Computed values

RPBE//rev-vdW-DF2 run on reaction Rh(hfac)(CO)2(g) + 1/2 BH3(g) → Rh(s) + 1/2 BH2OC(CF3)(CHC(CF3)(O))(g) + 1/2 Hhfac(g) + 2 CO(g), Hhfac: hexafluoroacetylacetone (enol), hfac: hexafluoroacetylacetonate (remark: this method missed its lab check, putting depositions too far uphill) finished: reaction energy without zero-point or thermal corrections = 0.58 eV, free energy change of the reaction at 200 °C, 1 bar of each gas = -0.50 eV, free energy change of the reaction at 300 °C, 1 bar of each gas = -0.72 eV, free energy change of the reaction at 400 °C, 1 bar of each gas = -0.93 eV
HISS run on V_O–N complex near the a-SiO2/a-InGaZnO4 interface, 1.3 Å into the amorphous InGaZnO4 from interface 1 (remark: one site in one model; shallow levels aren't counted; the passivant doesn't stay bonded at the defect; includes a wider rearrangement of the stack) finished: stable defect charge at EF − EV = 0, with EV that of a-InGaZnO4 = 4 e, q at EF = E_CBM of amorphous InGaZnO4 = -1 e